Simulation summary

Task: estimate the rev-vdW-DF2 result for a sheet of SnSTe (space group P3m1) (3 layers) (remark: doubtful).
Answer: work function φ 5.73 eV

Q: What does vdW-DF-C09 give for a 2D slab of MoWNbS6 (space group Cm) (2L)?
A: The work function φ is 6.03 eV.

Q: What does DFT (PBEsol) give for Cl substituting for Se (next to 2 Ti and 1 Zr) in a sheet of ZrTiSe4 (1 in 24)?
A: The work function φ is 5.24 eV.

Q: What does DFT (PBEsol) give for TiGeSi(010) (space group Fdd2) (4.3 Å slab)?
A: The work function φ is 4.20 eV.

Q: What does DFT (PBE) give for Pd3Rb2Se4(010) (space group Fddd) (5.7 Å slab)?
A: The work function φ is 3.53 eV.

Q: What does DFT (PBE) give for PbMg(10-10) (space group R-3m) (9.3 Å slab)?
A: The work function φ is 3.68 eV.

Q: What does DFT (PBEsol) give for the (10-10) surface of Pd3PtTe4 (space group P-3m1) (7.2 Å film)?
A: The work function φ is 4.69 eV.

Task: estimate the RPBE result for Nb_Ta in a sheet of TaS2 (8.33% Nb substitution).
Answer: work function φ 5.15 eV